At the DFT-r2SCAN level, the point defect C_{N} (site 4 of 4) in rhombohedral GeSi2N4 (R3m) (1 in 16) shows a calculated maximum bandgap in the neighbourhood of the Fermi energy of 1.782 eV and a calculated electronic gap between occupied and empty levels of 0.000 eV. According to HSEsol, the neutral point defect S_{Pd} in a sheet of PdS2 (palladium sulfide) (24-atom cell) has a calculated maximum bandgap in the neighbourhood of the Fermi energy of 1.789 eV and a calculated electronic gap between occupied and empty levels of 1.789 eV. At the r²SCAN+D3(BJ) level, a 2D slab of GaS (gallium sulfide) shows a calculated maximum bandgap in the neighbourhood of the Fermi energy of 2.804 eV and a calculated electronic gap between occupied and empty levels of 2.804 eV. At the DFT (LDA) level, Se substituting for P (site 3 of 4) in Al2InP2As (Cm) (25% Se) shows a calculated maximum bandgap in the neighbourhood of the Fermi energy of 0.682 eV and a calculated electronic gap between occupied and empty levels of 0.000 eV.